DFT results

dissociation of WF5(NiPr2) into WF4(NiPr2) and F in the gas phase / r²SCAN-D4//ωB97X-D3(BJ) (remark: not checked against measurements) / bond dissociation energy D_0: 4.79 eV
bismuth adatom on tungsten (110) / transition-state theory on RPBE with r²SCAN+rVV10's prefactor (remark: the same calculation in r2SCAN+rVV10 missed its lab check on barriers) / adatom hop rate per path along the easy diffusion direction at 25 °C: 5000 s⁻¹ / adatom hop rate per path along the easy diffusion direction at 100 °C: 250000 s⁻¹ / adatom hop rate per path along the easy diffusion direction at 250 °C: 2.2e+07 s⁻¹ / adatom hop rate per path along the easy diffusion direction at 400 °C: 2.6e+08 s⁻¹